DFT results

| Compound | Symmetry | System | Theory | Remark | Surface energy γ [J/m²] |
|---|---|---|---|---|---|
| Au2Ga2LaZn (11-20) surface | P-3m1, #164 | slab thickness = 6.6 Å | r2SCAN+D3(BJ)-ATM | - | 1.21 |
| Sr2TeH2 | I4/mmm | (100) surface, 6.2 Å film | DFT (PBEsol) | - | 1.01 |
| Sc2MnRh3 | Cmmm | (010) surface, 19.7 Å film | optB88-vdW | doubtful: it includes the strain energy of another functional's geometry | 1.98 |
| Ni2PtSi3 (11-20) surface | R3m, #160 | slab thickness = 5.6 Å | hybrid DFT (HSE06) | doubtful: it includes the strain energy of another functional's geometry | 1.56 |
| TaNb6Mo2 | C2/m | (100) surface, 19.5 Å film | WC | doubtful: it includes the strain energy of another functional's geometry | 3.15 |
| BeCu2I4 | I-42m | (101) surface, 10.5 Å film | DFT-LDA | doubtful: it includes the strain energy of another functional's geometry | 0.21 |
| GdO4V (001) surface | I41/a, #88 | slab thickness = 8.5 Å | DFT (PBEsol) | - | 0.73 |
| AuLiS2 (010) surface | C2/m, #12 | slab thickness = 12.4 Å | SCAN | doubtful: it includes the strain energy of another functional's geometry | 1.12 |
| Ag2CaS2 (11-20) surface | P-3m1, #164 | slab thickness = 10.3 Å | DFT (r2SCAN) | - | 0.70 |
| MoRh2 | Pnma | (001) surface, 12.3 Å film | HISS | doubtful: it includes the strain energy of another functional's geometry | 3.08 |
| CNbTa3 (110) surface | C2/m, #12 | slab thickness = 6.3 Å | PET-OMat-S (machine-learned potential) | - | 2.86 |
| TiWSi | Pnma | (001) surface, 8.0 Å film | PET-OMAD-S (machine-learned potential) | - | 2.66 |